According to r2SCAN meta-GGA, orthorhombic Sc3ZrN4 (scandium zirconium nitride) [Cmmm, no. 65] has a DOS at the Fermi level of 0.15 per eV per atom.

According to r2SCAN meta-GGA, HfTiC [Pmmn] has a DOS at the Fermi level of 0.55 per eV per atom.

At the r2SCAN meta-GGA level, monoclinic Na3Mn2TiSe6 (sodium manganese titanium selenide) [C2/m, no. 12] shows a DOS at the Fermi level of 0.31 per eV per atom.

According to r²SCAN+rVV10, La4GeSb2 [I-42d] has a DOS at the Fermi level of 0.93 per eV per atom.

According to r2SCAN meta-GGA, trigonal Pt3Ag2 intermetallic [P-3m1, no. 164] has a DOS at the Fermi level of 0.68 per eV per atom.

At the r2SCAN meta-GGA level, hexagonal HoPdTl intermetallic [P-62m, no. 189] shows a DOS at the Fermi level of 0.75 per eV per atom.

According to r2SCAN meta-GGA, orthorhombic Rh3B (rhodium boride) [Imm2, no. 44] has a DOS at the Fermi level of 1.08 per eV per atom.

According to r²SCAN+rVV10, rhombohedral Cs3U3NpS8 (cesium uranium neptunium sulfide) [R-3m, no. 166] has a DOS at the Fermi level of 0.25 per eV per atom.